Computed values

At the r2SCAN level, trigonal ordered Cd0.5Hg0.25Zn0.25Te in P3m1 shows an E_f of -0.45 eV/atom.